MgPt2Ga (Fmmm) by DFT-HSE06 -> DOS near EF (about ±0.4 eV) 0.194 states/eV per atom
PuO2 (Fm-3m), N substituting for O, 1 in 16 by DFT-PBEsol (remark: doubtful) -> DOS near EF (about ±0.4 eV) 1.131 states/eV per atom, spin polarization around the Fermi energy 100 %
rhombohedral Pt2PdNi4 (R3m), (11-20) surface plane, 5.3 Å thick by DFT-r2SCAN -> specific surface energy 2.1 J m-2
monoclinic Zn3Mo2O9 (P21/m), iron on the molybdenum site (Fe_Mo) (site 2 of 2), 1 of 4 replaced by GW (G0W0 from r2SCAN) -> theoretical max. energy gap near EF 3.351 eV, theoretical E_LUMO − E_HOMO 3.351 eV